Calculated properties

formula, symmetry, case, functional, density of states within about 0.4 eV of the Fermi level [states/eV per atom]
Ag₃O, #162, "neutral oxygen vacancy (V(O)), calculated in a cell of 24 atoms", DFT-LDA, 0.161